First-principles data

fluorinated α-Al2O3(0001), with 15.3 bridging F per nm², band of the Al-F stretch of F bonded to two Al (mixed with the skeletal bend at Al bonded to three F and three O; motion of the slab's own bonds; 20 modes per cell), 1.4 nm² cell by r²SCAN+rVV10 (remark: such values missed their lab check in r2SCAN+rVV10) → harmonic wavenumber (intensity-weighted mean) 651 cm-1
molybdenum (100) surface, bare before adsorption, with 10.1 × 10¹⁴ N atoms/cm² adsorbed, 0.79 nm² cell by r²SCAN+rVV10 (remark: a rebuilt layer, which a real surface needn't reach; from a provisional projection; r2SCAN+rVV10's magnetism here may be an artefact) → mean N-Mo ICOHP (added N bonded to 5 Mo) -3.31 eV, mean N-Mo bond order ICOBI (added N bonded to 5 Mo) 0.50
the gas-phase dissociative ionization e⁻ + InMe2(OH2) → InMe2⁺ + H2O + 2 e⁻ by B2GP-PLYP-D3(BJ)//ωB97X-D3(BJ) (remark: not checked against measurements) → thermochemical threshold energy at 0 K 6.06 eV
vapor-phase elimination of atomic F from RuO2F2 to give RuO2F by PBE0-D3(BJ)//ωB97X-D3(BJ) (remark: not checked against measurements) → bond dissociation energy at 0 K 3.06 eV
vapor-phase elimination of atomic Cl from NbCl5 to give NbCl4 by CCSD(T)//ωB97X-D3(BJ) (remark: not checked against measurements) → bond dissociation energy at 0 K 2.88 eV
AlMe2Cl adsorbed on α-cristobalite SiO2(101) with 4.9 single silanols per nm², coverage 0.61 per nm², intact by HSE06-D3//r²SCAN+rVV10 (remark: the same calculation in r2SCAN+rVV10 missed its lab check) → adsorption energy (against half a free [AlMe2Cl]2 molecule) -0.76 eV
aqueous cleavage of the Si-O bond of Si(OH)3-OAl(OH)3⁻ (a cluster model of a silicate of Al) by HF2⁻, 3 further explicit waters, etchant at 1 mol/L, associative path by PBE0-D3(BJ)/SMD//B3LYP-D4 (remark: this method missed its lab check; the change with temperature is unreliable; continuum solvation is poor at so high a charge; the metal has fewer neighbors than in many solids, so may react far more easily than its film; the metal may hold too few waters; forms with a further bridge, which can be much lower, were left out) → log10 of the Eyring rate per bond in s⁻¹ (80 °C, 1 mol/L of etchant) 2.2
substrate-free Hf0.5Zr0.5O2 film 8 cation layers thick, cut parallel to the (110) plane of the monoclinic P21/c crystal, Hf and Zr in alternate planes, with 3 H2O taken up on each face per 38 Å² cell by r²SCAN+rVV10 (remark: not checked against measurements) → surface stress along the cell's 5.27 Å edge (positive if tensile) 0.81 N/m, surface stress perpendicular to the cell's 5.27 Å edge (positive if tensile) 0.26 N/m, magnitude of the shear surface stress along the cell's 5.27 Å edge 0.43 N/m
amorphous InGaZnO4 of low density (4.75 g/cm³), O atom (bonded to 1 In and 3 Zn; 3.95 Å from the defect) at interstitial H (charge +1; as a hydroxyl; nearest metals In at 2.6 Å, In at 2.7 Å, Zn at 3.0 Å, Zn at 3.6 Å and Zn at 3.8 Å) by HSE06 on r²SCAN geometries (remark: such values missed their lab check; a learned potential made the glass) → quadrupole coupling C_Q of ¹⁷O -1.87 MHz
SiH3N(CH3)2 adsorbate on IrSi(011) with Si termination, indexed with axes b < a < c by optB88-vdW//rev-vdW-DF2 (remark: the same calculation in rev-vdW-DF2 missed its lab check; a pose with a barely broken bond is lower; some starts fell apart, so it may be short-lived) → adsorption energy (negative if bound) -1.49 eV, formation energy (against CH4(g), NH3(g), SiH4(g) and H2(g)) 0.09 eV
substitutional fluorine impurity (F_O) in an amorphous oxide of In and Zn in the atomic ratio 1:3, at an O site originally bonded to Zn at 1.96 Å, Zn at 1.96 Å, Zn at 2.00 Å, Zn at 2.05 Å by r2SCAN meta-GGA (remark: a learned potential made the glass; not checked against measurements; one site in one model) → reaction energy of filling the O vacancy (negative if favourable) (from ½F2, charge 0 when empty and +1 when filled, Fermi level at the conduction band minimum) -5.26 eV, reaction energy of filling the O vacancy (negative if favourable) (from ½F2, charge +2 when empty and +1 when filled, Fermi level at the conduction band minimum) -4.80 eV
gas-phase dissociative ionization e⁻ + EtCOOH → CH2C(O)OH + CH3⁺ + 2 e⁻, parent molecule: propionic acid by r²SCAN-D4//ωB97X-D3(BJ) → thermochemical threshold energy at 0 K 13.45 eV
H3PO4 binding to [Zr(OH)2(H2O)6]²⁺ in water (giving [Zr(H2PO4)(OH)(H2O)6]²⁺ + H2O), ligand, in any protonation state: phosphate by ωB97M-V/SMD//B3LYP-D4 with 12 explicit outer waters (remark: not checked against measurements, and ωB97M-V/SMD's mean absolute error on binding constants is 1.8 log units) → log10 of the equilibrium constant at 25 °C 2.9, standard Gibbs energy of reaction at 25 °C -16.3 kJ/mol
Cu2O(100) with 5.6 bridging OH per nm² (a model of copper's native oxide), reaction Mo(cht)(CO)3 → Mo(cht)(CO)2* + CO (Mo(cht)(CO)3 = tricarbonyl(cycloheptatriene)molybdenum), 1.43 nm² cell by r²SCAN+rVV10 (remark: not checked against measurements) → reaction energy (from the separated reactants to the adsorbed products) -0.32 eV, reaction energy (from the separated reactants to the separated products) 0.26 eV, desorption energy of the gaseous product 0.58 eV
substitutional Al at the Si site 3.4 Å below the Si/Ti-terminated TiSi(210) surface, axes b < c < a by r²SCAN+rVV10 on rescaled rev-vdW-DF2 geometries (remark: the same calculation in rev-vdW-DF2 missed its lab check on pure metals) → substitution energy (Al taken from solid Al, Si returned to solid Si) 1.06 eV, segregation energy (from the like site 5.0 Å deep, negative if this site is favored) 0.10 eV
Ga0.75Sc0.25N (wurtzite), Gd content 4.17% of cation sites, stress-free, one quasi-random Ga34Sc12Gd2N48 cell by HSE06 hybrid DFT (remark: not checked against measurements) → lattice constant a 3.303 Å, lattice constant c 5.217 Å